Within MACE-MPA-0 (machine-learned potential), KSrNbTaO6 (F-43m) (remark: without LO-TO splitting) is found to have a highest Γ-point phonon frequency of 743 cm-1.